First-principles data

Task: estimate the r2SCAN result for a (211)-oriented Ti4ZnGa5 surface [P4/m].
Answer: surface energy γ 1.60 J/m2